Calculated properties

gaseous Cu(acac)(CNMe) (name: (acetylacetonato)(methyl isocyanide)copper) was studied in G0W0@ωB97X-D3(BJ)//ωB97X-D3(BJ) (remark: not checked against measurements), where its binding energy of occupied level 13 (counted from the highest, with levels of like energy grouped) equals 13.8 eV, its binding energy of occupied level 14 (counted from the highest, with levels of like energy grouped) equals 14.4 eV, its binding energy of occupied level 15 (counted from the highest, with levels of like energy grouped) equals 14.6 eV, its binding energy of occupied level 16 (counted from the highest, with levels of like energy grouped) equals 15.4 eV, its binding energy of occupied level 17 (counted from the highest, with levels of like energy grouped) equals 15.5 eV and its binding energy of occupied level 18 (counted from the highest, with levels of like energy grouped) equals 16.8 eV.
A pair made of the O self-interstitial and La at the Al position in sapphire (aluminum(III) oxide) (charge -1, spin 1/2, about C1 symmetry, nucleus: La with 10 O at 2.16 to 2.97 Å, part of the defect, 2.44 Å from the atom with the most spin) was studied in HSE (remark: this charge is never the stable one; the isotropic part lacks core polarization), where its isotropic ¹³⁹La hyperfine coupling a equals -2.56 MHz and its axial ¹³⁹La hyperfine coupling b (A∥ = a + 2b) equals 4.14 MHz.
Within HSE, a pair made of Si at the Zr position and N at the O position in monoclinic zirconium(IV) oxide [P2_1/c] (charge-state-specific ground-state geometry) (remark: not checked against measurements) is found to have a change in formation energy at a hydrostatic volume change of -1.5% (charge +3, Fermi level at the valence band top) of -47 meV, a change in formation energy at a hydrostatic volume change of +1.5% (charge +3, Fermi level at the valence band top) of -1 meV, a change in formation energy at -2% biaxial strain in the (001) plane (charge +3, Fermi level at the valence band top) of -166 meV, a change in formation energy at +2% biaxial strain in the (001) plane (charge +3, Fermi level at the valence band top) of -122 meV, a change in formation energy at -1% strain under uniaxial stress along [100] (charge +3, Fermi level at the valence band top) of 1 meV and a change in formation energy at +1% strain under uniaxial stress along [100] (charge +3, Fermi level at the valence band top) of -13 meV.
O3 on CO/Rh(111) at a precoverage of 9.9 CO/nm² (surface cell area 1.01 nm²) was studied in rev-vdW-DF2 (remark: this method missed its lab check on clean surfaces; it may split as it lands), where its adsorption energy (negative if bound) equals -2.09 eV.
Fe at the La position in hexagonal lanthanum sesquioxide [P-3m1] (total magnetic moment 5 μB for q = 0 and 4 μB for q = -1) was studied in DD-r²SCAN (remark: one vibration describes it poorly; such values missed their lab check), where its Huang Rhys factor (charge 0, from the geometry of charge -1) equals 35, its effective phonon energy (charge 0, along the 0/-1 configuration coordinate) equals 53 meV, its Huang Rhys factor (charge -1, from the geometry of charge 0) equals 50 and its effective phonon energy (charge -1, along the 0/-1 configuration coordinate) equals 23 meV.
Within LDA + Kubo-Greenwood on PBEsol geometries, randomly distributed substitutional Sb on Mo sites in molybdenum [Im-3m] (mean over directions with stationary atoms, 3.0 defects for every 100 sites of the host lattice) is found to have a residual resistivity of 23.0 μΩ cm and a residual resistivity per defect concentration of 7.7 μΩ cm per % of sites.
An O atom (bonded to 2 In and 1 Ga; to 2 In, 1 Ga and 1 Zn without the defect; 3.37 Å from the defect) at interstitial H (charge +1; as a hydroxyl; nearest metals Ga at 2.6 Å, Zn at 2.6 Å, In at 2.7 Å, In at 2.7 Å and In at 2.7 Å) in amorphous oxide with a metal composition of In:Ga:Zn = 2:3:1 was studied in r²SCAN (remark: such values missed their lab check; a learned potential made the glass; the structure isn't a minimum in HSE06; includes a lasting rearrangement of the glass), where its quadrupole coupling C_Q of ¹⁷O equals 3.41 MHz and its field-gradient asymmetry η equals 0.79.
Within rev-vdW-DF2, a single Zr_Si defect in the first atomic layer of Ni/Si-terminated NiSi(010) (shortest axis b, longest axis c) (remark: this method missed its lab check on pure metals) is found to have a substitution energy (Zr taken from solid Zr, Si returned to solid Si) of -0.32 eV and a segregation energy (from the like site 5.0 Å deep, negative if this site is favored) of -1.24 eV.
Within HISS, F on O's site in amorphous In-Ga-Zn oxide (In:Ga:Zn = 1:1:4) (at an O site originally bonded to Zn at 1.91 Å, Zn at 1.95 Å, Zn at 1.96 Å, In at 2.18 Å) (remark: a learned potential made the glass; not checked against measurements; one site in one model) is found to have a Fermi level, counted upwards from the conduction band minimum, at which the ion takes two electrons and parts into a neutral O vacancy and a distant ion (charge +1) of 0.43 eV.
*CHNH → *CH + *NH on the Al-terminated (100) facet of NiAl was studied in harmonic transition-state theory on RPBE//rev-vdW-DF2, where its log10 of the forward rate constant in s⁻¹ (200 °C) equals 2.5, its log10 of the forward rate constant in s⁻¹ (300 °C) equals 4.5, its log10 of the forward rate constant in s⁻¹ (400 °C) equals 5.9 and its log10 of the backward rate constant in s⁻¹ (300 °C, per site at unit coverages) equals 1.7.
Within r²SCAN+rVV10, the etch step (*Ge)(*Si)SiCl2 + Cl(g) → (*Ge)SiCl3 + *Si• (Cl• breaking the Si-Si back bond; once the site has reacted with 1 Cl2) on (100)-(2×1) Si0.5Ge0.5 with one Cl on each dimer atom (1.22 nm² surface cell) (remark: includes the strain of a crowded layer; one random arrangement of the alloy; the path was followed in a higher electronic state; without the halogen atom's spin-orbit coupling) is found to have a zero-point correction to the reaction energy (from the separated reactants to the product) of 0.04 eV.
Within HSE, a pair made of Ti at the Al position and Ge at the Al position in wurtzite aluminium nitride [P6_3mc] (charge -1, spin 1/2, about Cs symmetry, nucleus: N with 3 Al at 1.86 to 1.88 Å and 1 Ti at 2.06 Å, 2.06 Å from the atom with the most spin, mean of 2 alike) is found to have an isotropic ¹⁴N hyperfine coupling a of -1.60 MHz, an axial ¹⁴N hyperfine coupling b (A∥ = a + 2b) of 1.07 MHz, a quadrupole coupling eQVzz/h of ¹⁴N of -0.63 MHz, a field-gradient asymmetry η of 0.57, a net spin on the atom (in its Voronoi cell) of 0.023 electrons and a net s spin on the atom (in its PAW sphere) of -0.001 electrons.
A pair made of substitutional Sn and substitutional Al in carbon [Fd-3m] (charge +1, atom: Sn with 6 C at 1.95 to 2.37 Å and 1 Al at 2.30 Å, part of the defect) was studied in HSE06 ΔSCF on r²SCAN geometries (remark: such values missed their lab check, which had only other elements; one k-point can split like atoms by about 0.3 eV), where its core-level Sn 3d binding-energy shift (relative to Sn on C's site at charge 0) equals 1.20 eV.
the conversion of adsorbed SiI and H into adsorbed HI and Si on Si-terminated HfSi(210) (axes b < c < a) was studied in harmonic transition-state theory on RPBE//rev-vdW-DF2 (remark: the path's real top is probably higher; only an estimate, as no saddle converged), where its log10 of the forward rate constant in s⁻¹ (200 °C, per site at unit coverages) equals 1.5, its log10 of the forward rate constant in s⁻¹ (300 °C, per site at unit coverages) equals 3.6, its log10 of the forward rate constant in s⁻¹ (400 °C, per site at unit coverages) equals 5.1 and its log10 of the backward rate constant in s⁻¹ (300 °C, per site at unit coverages) equals 10.3.
Within ωB97M(2) with measured sublimation enthalpies and rev-vdW-DF2's formation energy of the solid, the reaction 2 Co(iPr-amd)2(g) + 11 Al(CH3)3(g) + 19/2 H2(g) → Co2Al9(s) + 2 AlH2(iPr-amd)(g) + 6 CH3CHCH2(g) + 4 HCN(g) + 27 CH4(g) (iPr-amd: N,N'-diisopropylacetamidinate) (remark: the same calculation in ωB97M-V missed its lab check) is found to have a reaction enthalpy at 298 K of -11.73 eV.
An O atom (bonded to 3 In and 1 Zn; 3.14 Å from the defect) at interstitial H (charge +1; as a hydroxyl; nearest metals Zn at 2.4 Å, In at 2.6 Å, In at 2.7 Å, In at 2.8 Å and Zn at 2.8 Å) in amorphous oxide of In and Zn in the atomic ratio 5:1 was studied in LAK on r²SCAN geometries (remark: such values missed their lab check; a learned potential made the glass), where its quadrupole coupling C_Q of ¹⁷O equals 2.24 MHz.